Computed values

bare W(110) versus amorphous Si3N4 with 4.3 NH2 and 4.3 NH per nm², initial uptake of Mo(CO)6 after the inhibitor butyl(dimethylamino)dimethylsilane (100 Pa; a full layer wherever it stays), precursor at 10 Pa by transition-state theory on rev-vdW-DF2//r²SCAN+rVV10 (no better than guessing on published processes) (remark: this method missed its lab check on sticking probabilities; first steps on ideal surfaces, not a film's selectivity; one patch of a glass that a learned potential made; the slab has a lower form; this approach missed its lab check on selectivity; uptake on W(110) is rough) -> orders of magnitude by which uptake on W(110) is faster than on Si3N4 at 150 °C -10.0, orders of magnitude by which uptake on W(110) is faster than on Si3N4 at 250 °C -8.5, orders of magnitude by which uptake on W(110) is faster than on Si3N4 at 350 °C -7.4